Simulation summary

Compound; Symmetry; Functional; Volume per atom [Å^3/atom]
monoclinic ordered Cs0.25Na1.75S5; C2/c; HSE; 25.8
tetragonal MoTi4; I4/m; GGA-PBEsol; 16.2
rhombohedral Ba7Gd3PtTe12Y3; R3; r²SCAN; 37.9
monoclinic Cu2O5W; C2/m; r2SCAN+U; 13.5
trigonal Bi2InTe3; P-3m1; r2SCAN+rVV10; 35.3
orthorhombic Co2F5Li4O4P; Cmc2_1; r2SCAN+U; 10.4
ZnScO; P3; r²SCAN; 14.0
ZrCo3Ga2; P-3m1; r²SCAN; 13.2